| Formula | Case | Theory | Remark | Result |
|---|---|---|---|---|
| hydroxylated α-cristobalite SiO2(101) with 4.9 single silanols per nm² | reaction O-Sn(NMe2)3* → O-SnH(NMe2)2* + MeN=CH2 (β-hydride elimination; following O-H* + Sn(NMe2)4 → O-Sn(NMe2)3* + HNMe2; the grafted Sn is bonded to one O of the surface), 1.63 nm² supercell | ωB97M-V//r2SCAN+rVV10 | not checked against measurements | activation energy barrier (E_a) 2.44 eV |
| otherwise clean Si(001)-2×1 | reaction AsH2* → AsH* + H* (decomposition of an adsorbed fragment; the group's H moves to a surface Si atom that is bonded to its site, and its As atom bonds to a surface Si atom that is bonded to its site) at neighbouring atoms of two dimers in one row (Si-AsH2 and Si-H), 2.36 nm² cell | HSE06-D3(BJ)//r2SCAN+rVV10 | r2SCAN+rVV10 missed its lab check on barriers; a state with two lone dangling bonds may have a lower, spin-polarized form; the reference surface isn't in its lowest form | activation energy barrier (E_a) 0.50 eV; energy barrier of the reverse step 0.94 eV |